Within PET-OMAD-S+D3(BJ) (machine-learned potential), orthorhombic Ta2NiS5 (space group Cmcm, no. 63) (+0.5% isotropic strain within the (010) plane) is found to have an atomic volume of 17.8 A^3/atom.

Ge5SSeTe3 (space group Cm) (+1% uniaxial strain along [010]) was studied in LDA, where its atomic volume equals 23.8 A^3/atom.